crystal; symmetry; method; remark; bulk modulus B [GPa]; experimental value
KNaLi2Se2; P4mm; PET-MAD-S 1.6 (machine-learned potential); -; 26; -
Sn3Zn3Te5Se; Cm; rVV10; -; 25; -
TiNbP2; P-3m1; MACE-MPA-0 (machine-learned potential); -; 179; -
CaCdBi; I4/mmm; DFT-PBEsol; -; 43; -
NbRuMo4; No. 35; SevenNet-l3i5 (machine-learned potential); -; 247; -
MgGaAl; No. 107; DFT-HSE06; -; 57; -
YAl2GaN4; No. 6; SevenNet-0 (machine-learned potential); -; 149; -
Mo4Si3Ge; No. 12; DFT-PBEsol; doubtful: it relaxed to a cell whose proportions differ from the given one's by over 8%; 205; -
LaNi2Si2; No. 139; PET-OMAD-S (machine-learned potential); -; 118; -
Hf6MoWCo4; No. 139; PET-OMat-S (machine-learned potential); -; 158; -
Au7Co; No. 225; DFT-HSE06; not the ground state; 145; -
Ti2HfN3; No. 71; DFT-PBEsol; -; 284; -
Ti3AlCN; P-3m1; DFT-PBEsol; -; 176; Ti3AlCN (MAX 312, P63/mmc): bulk modulus = 219 GPa (anvil cell compression)
Cd2Zn2S3Te; P3m1; PET-OMAD-S (machine-learned potential); -; 57; -
Ir3PtAl4; No. 123; DFT-PBEsol; -; 232; -
LaYCuZn; No. 216; DFT-PBEsol; -; 63; -
VWRhAu; No. 47; HSE12; -; 272; -
IrPt4; No. 87; DFT-PBEsol; -; 307; -
Cd4SSeTe2; No. 111; PET-OMAD-S+D3(BJ) (machine-learned potential); -; 52; -
Co9NiIr2; P-62m; MACE-MPA-0 (machine-learned potential); -; 227; -
HfAuCuAl; No. 216; DFT-PBEsol; -; 153; -
Sc3In2N5; C2/m; PET-MAD-S 1.6 (machine-learned potential); -; 198; -
CaY2InO; No. 123; DFT-HSE06; -; 75; -
Zr2N2O; I4/mmm; DFT-PBEsol; -; 156; -